Calculated properties

Ba4 Cd1 Zn1 (Cmmm), biaxially strained by -4.5% in the (001) plane by PBEsol (remark: without LO-TO splitting) → top optical phonon 117 cm⁻¹